crystal & space group & theory & remark & net spin moment [Bohr magnetons per atom] \\
\hline
Mn$_2$TiSi & I4/mmm, tetragonal & r2SCAN meta-GGA & - & 0.50 \\
Al & Im-3m & r2SCAN+rVV10 & - & 0.00 \\
YNbF$_6$ & C2/m, monoclinic & r2SCAN meta-GGA & - & 0.00 \\
W$_4$MnSi$_2$ & Cmme, orthorhombic & r2SCAN meta-GGA & the magnetic order is undecided & 0.00 \\
AlTiNS$_2$ & Pmmn, orthorhombic & r2SCAN+rVV10 & - & 0.00 \\
PdSi$_3$ & Cmce, orthorhombic & r2SCAN meta-GGA & - & 0.00 \\
PNO$_5$ & P2$_1$, monoclinic & r2SCAN+rVV10 & the magnetic order is undecided & 0.07 \\
BaNi$_2$Cl$_6$ & P$\bar{1}$, triclinic & r2SCAN+U & the magnetic order is undecided & 0.33 \\